Calculated properties

GGA-PBEsol predicts that TaWRu4Ir2 (C2/m) has a volume per atom of 14.2 A^3/atom.